[MACE-MPA-0 (machine-learned potential)] LaFe2C2 (I4/mmm), +1.5% biaxial strain in the (001) plane: lowest optical-branch frequency at the BZ center (negative for an imaginary mode) = 85.32 cm-1
[HSE06+D3(BJ)] Sn₂HfS₂Se₄ (P3m1): formation energy per atom = -0.89 eV/atom
[WC] Hf3Al2B4 (R32), +1.6% uniaxial strain along [1-100]: DOS near EF (about ±0.2 eV) = 0.131 states/eV per atom
[BEEF-vdW] TiTa2Si6 (C222): formation energy per atom = -0.50 eV/atom
[r2SCAN meta-GGA] Cd2ZnF6 (P-3m1) (remark: doubtful): direction-averaged hole mass mh (harmonic mean) = 2.279 m_0
[r2SCAN meta-GGA] L12 VPd₃, uniaxially strained by +2.25% along [111], zero transverse strain (remark: not the ground state; doubtful): strain energy = 7.336 meV per atom
[PET-OMAD-S (machine-learned potential)] Mg₂Be₃S₂Se₃ (R3m): GH = 26.57 GPa, Young's modulus (Voigt–Reuss–Hill average) = 70.20 GPa, C11 = 109.2 GPa, C12 = 42.11 GPa, C13 = 35.86 GPa, C33 = 146.0 GPa
[r2SCAN meta-GGA] RbTlO₂ (R3m) (remark: without LO-TO splitting): highest phonon wavenumber at q = 0 (without LO–TO splitting) = 425 cm-1
[rVV10] red lead (Pb₃O₄) (P2₁/c), keeping the Sn₃O₄ lattice: lowest optical-branch frequency at the BZ center (negative for an imaginary mode) = 54.17 cm-1
[PET-MAD-S 1.6 (machine-learned potential)] NbPt₂ (I4/mmm) (remark: without LO-TO splitting): highest phonon wavenumber at q = 0 (without LO–TO splitting) = 177 cm-1
[r2SCAN meta-GGA] AgCuHgPbTe₄ (I4̄): DOS near EF (about ±0.2 eV) = 0.237 states/eV per atom
[HSE06 hybrid DFT] BeCd₃STe₃ (P3m1): formation energy per atom = -0.44 eV/atom